Within GGA-PBE, SmPd2Al2 intermetallic (I4/mmm) is found to have a density of states within about 0.2 eV of the Fermi energy of 1.997 states/eV per atom, a spin polarization ratio near the Fermi energy of 67.15 % and a largest local spin magnetic moment μ$_{spin}$ of 5.435 μ_B. ordered Ta$_{0.5}$Nb$_{0.5}$V$_2$ (F$\bar{4}$3m, #216) (at the lattice parameters of TaNbCr$_4$) was studied in GGA-PBEsol, where its density of states within about 0.2 eV of the Fermi energy equals 1.328 states/eV per atom.